First-principles data

With hybrid DFT (HSE06), we obtain for a potassium atom occupying a zirconium lattice site in ordered Hf0.5Zr0.5O2 (space group #65) a nearest-neighbour K–O distance, charge state +1 of 2.36 angstrom, a magnitude of the K displacement from its lattice site for defect charge +1 of 0.41 angstrom, a nearest-neighbour K–O distance, charge state 0 of 2.31 angstrom, a magnitude of the K displacement from its lattice site for defect charge 0 of 0.46 angstrom, a nearest-neighbour K–O distance, charge state -3 of 2.33 angstrom and a magnitude of the K displacement from its lattice site for defect charge -3 of 0.01 angstrom.
With DD-RSH-CAM, we obtain for a potassium atom occupying a silicon lattice site in zircon-type HfSiO4 a nearest-neighbour K–O distance, charge state +3 of 2.33 angstrom, a magnitude of the K displacement from its lattice site for defect charge +3 of 1.27 angstrom, a nearest-neighbour K–O distance, charge state +2 of 2.26 angstrom, a magnitude of the K displacement from its lattice site for defect charge +2 of 1.43 angstrom, a nearest-neighbour K–O distance, charge state +1 of 2.25 angstrom and a magnitude of the K displacement from its lattice site for defect charge +1 of 1.42 angstrom.